Computed values

| Compound | Symmetry | Functional | Remark | Highest Γ-point phonon frequency [cm-1] |
|---|---|---|---|---|
| Cd2Zn3S2Se3 | R3m | DFT (PBEsol) | without LO-TO splitting | 322 |
| LiSr2O6I | R-3 | r2SCAN meta-GGA | without LO-TO splitting | 735 |